First-principles data

DFT (PBEsol) run on (0 1 0) In2GaP2Sb surface (space group Imm2, orthorhombic), 18.8 Å film finished: surface energy = 0.70 J/m²
r2SCAN meta-GGA run on (0 0 1) Zr2RhNi6 surface (space group C2/m, monoclinic), 6.0 Å film finished: surface energy = 2.39 J/m²
MACE-MPA-0 (machine-learned potential) run on (1 1 0) full-Heusler HfPd2Sn surface, 9.2 Å film finished: surface energy = 1.08 J/m²
optB88-vdW run on Au8Zn2Sn (space group C2/m), (001) surface, 12.8 Å film (remark: doubtful: it includes the strain energy of another functional's geometry) finished: surface energy = 1.04 J/m²
HSE06 hybrid DFT run on (0 0 1) Au3Cu2 surface (space group C2/m, monoclinic), 8.9 Å film (remark: doubtful: it includes the strain energy of another functional's geometry) finished: surface energy = 1.08 J/m²; vs experimental value: Cu0.4Au0.6 (alloy): mean surface energy 0.91 J/m² (1123 K)
MS0 run on (1 0 0) ordered MgSe0.8Te0.2 surface (space group I-4m2, tetragonal), 4.3 Å film (remark: doubtful: it includes the strain energy of another functional's geometry) finished: surface energy = 0.42 J/m²
N12 run on (1 0 0) LaPdAuGe2 surface (space group P4/nmm, tetragonal), 4.4 Å film (remark: doubtful: it includes the strain energy of another functional's geometry) finished: surface energy = 1.08 J/m²
vdW-DF2 run on (0 1 0) GaAlS3 surface (space group Pnma, orthorhombic), 5.3 Å film (remark: doubtful: it includes the strain energy of another functional's geometry) finished: surface energy = 0.33 J/m²
SevenNet-0 (machine-learned potential) run on (11-20) AgCu4Al3 surface (space group P3m1, trigonal), 4.1 Å film finished: surface energy = 1.07 J/m²
SevenNet-0 (machine-learned potential) run on (1 0 0) wurtzite-derived Mg2SbN3 surface, 15.4 Å film finished: surface energy = 1.17 J/m²
r2SCAN meta-GGA run on (10-11) InSnBr3 surface (space group R-3, rhombohedral), 12.8 Å film (remark: doubtful: it includes the strain energy of another functional's geometry) finished: surface energy = 0.09 J/m²
DFT (PBEsol) run on (0 1 0) TiBi2 surface (space group Fddd, orthorhombic), 10.1 Å film finished: surface energy = 0.88 J/m²
PBEsol+D3(BJ) run on (11-20) CaMg5As4 surface (space group P-3m1, trigonal), 6.4 Å film (remark: doubtful: it includes the strain energy of another functional's geometry) finished: surface energy = 1.24 J/m²
r2SCAN meta-GGA run on (11-20) YCuSi surface (space group P63/mmc, hexagonal), 8.2 Å film finished: surface energy = 1.70 J/m²
HSE06 hybrid DFT run on (1 1 0) BaPt2Sb2 surface (space group C2/m, monoclinic), 9.5 Å film (remark: doubtful: it includes the strain energy of another functional's geometry) finished: surface energy = 0.61 J/m²
DFT (PBEsol) run on Ir4Co (space group I4/m), (110) surface, 4.2 Å film finished: surface energy = 3.56 J/m²